Relaxed structures from a DFT study of a neutral Ge atom on Ga's site in clean GaN(000-1)-2×2 with Ga adatoms

They can include metastable forms and reference structures, such as a clean host or a free molecule. Learned potentials proposed many of the starting structures, and made any amorphous part.

A slab (Ga62GeH18N63, net moment 1 μB), relaxed in r2SCAN+rVV10 with the first 45 atoms held:
144
Lattice="11.0051 0 0 -5.5026 9.5307 0 0 0 27.5" pbc="T T F"
H 3.243 0.852 6
H 8.646 2.382 6
H -0.883 3.12 6
H -2.26 4.028 6
H 3.143 5.559 6
H 4.619 6.297 6
H 3.243 7.205 6
H -2.359 8.736 6
H -0.883 9.474 6
N 3.668 0 6.337
N -1.834 3.177 6.337
N 3.668 6.354 6.337
H 9.171 0 6.707
H 0.917 1.588 6.707
H 6.42 1.588 6.707
H 3.668 3.177 6.707
H 0.917 4.765 6.707
H 6.42 4.765 6.707
H -1.834 6.354 6.707
H -4.585 7.942 6.707
H 0.917 7.942 6.707
Ga 3.668 0 8.277
Ga 9.171 0 8.277
Ga 0.917 1.588 8.277
Ga 6.42 1.588 8.277
Ga -1.834 3.177 8.277
Ga 3.668 3.177 8.277
Ga 0.917 4.765 8.277
Ga 6.42 4.765 8.277
Ga -1.834 6.354 8.277
Ga 3.668 6.354 8.277
Ga -4.585 7.942 8.277
Ga 0.917 7.942 8.277
N 1.834 0 8.915
N 7.337 0 8.915
N -0.917 1.588 8.915
N 4.586 1.588 8.915
N 1.834 3.177 8.915
N 7.337 3.177 8.915
N -0.917 4.765 8.915
N 4.585 4.765 8.915
N -3.668 6.354 8.915
N 1.834 6.354 8.915
N -0.917 7.942 8.915
N 4.585 7.942 8.915
Ga 1.814 3.179 10.848
Ga -3.665 6.358 10.85
Ga 1.838 9.529 10.85
Ga 4.594 1.568 10.866
Ga 10.081 1.589 10.862
Ga 7.344 3.175 10.859
Ga -0.922 4.764 10.869
Ga 4.592 4.786 10.86
Ga 1.835 6.356 10.859
Ga -0.919 7.941 10.862
Ga 4.585 7.943 10.87
Ga -3.667 9.525 10.859
N 3.666 -0.001 11.509
N 9.17 0.003 11.506
N 0.918 1.588 11.49
N 6.42 1.591 11.503
N 9.17 3.174 11.508
N 0.921 4.767 11.504
N 6.418 4.763 11.489
N 3.665 6.35 11.509
N -1.835 6.356 11.506
N -4.584 7.942 11.502
N 0.916 7.942 11.491
N 3.667 3.18 11.561
Ga 0.917 1.573 13.429
Ga 6.433 4.757 13.429
Ga 0.915 7.945 13.435
Ga 9.169 0.004 13.46
Ga 6.441 1.595 13.45
Ga -1.831 3.172 13.46
Ge 3.665 3.182 13.457
Ga 0.923 4.784 13.454
Ga -1.837 6.357 13.46
Ga 3.648 6.358 13.459
Ga 6.422 7.937 13.455
Ga -1.851 9.515 13.456
N 4.555 1.641 14.038
N 1.826 0.007 14.091
N -0.892 1.592 14.092
N 1.891 3.166 14.072
N 7.333 3.187 14.091
N 4.566 4.71 14.073
N -0.906 4.761 14.055
N 7.321 6.334 14.09
N 1.825 6.368 14.099
N 4.583 7.931 14.055
N -0.907 7.953 14.091
N 1.819 9.528 14.09
Ga 4.578 1.6 16.023
Ga -0.905 4.762 16.002
Ga 4.582 7.93 16.002
Ga 1.816 0.02 16.062
Ga -0.887 1.584 16.063
Ga 1.828 3.153 16.104
Ga 7.327 3.202 16.062
Ga 4.609 4.758 16.105
Ga 7.324 6.325 16.062
Ga 1.822 6.373 16.08
Ga -0.885 7.942 16.063
Ga 1.818 9.502 16.062
N 3.669 0.002 16.592
N 6.418 1.589 16.593
N -1.832 3.173 16.6
N 3.669 3.174 16.624
N 0.92 4.759 16.608
N 3.672 6.348 16.607
N -1.832 6.353 16.597
N -4.584 7.938 16.6
N 3.667 9.527 16.597
N 0.917 1.582 16.821
N 6.425 4.762 16.821
N 0.915 7.945 16.828
Ga 3.726 0.108 18.531
Ga 6.297 1.592 18.532
Ga -1.764 3.281 18.534
Ga -1.764 6.245 18.531
Ga 6.293 7.932 18.533
Ga 3.727 9.415 18.531
Ga 3.702 3.119 18.603
Ga 0.854 4.762 18.584
Ga 3.702 6.406 18.584
Ga 0.933 1.613 18.973
Ga 6.39 4.763 18.973
Ga 0.934 7.914 18.962
N 4.581 1.595 19.188
N -0.9 4.763 19.189
N 4.577 7.926 19.189
N 7.393 0.104 19.285
N 9.97 1.58 19.287
N 7.402 3.073 19.286
N 1.891 3.273 19.303
N 4.473 4.765 19.302
N 1.892 6.252 19.295
N -3.603 6.451 19.287
N -1.036 7.945 19.284
N -3.612 9.422 19.285
Ga 8.256 1.585 20.224
Ga -2.75 7.938 20.223
Ga 2.745 4.774 20.533
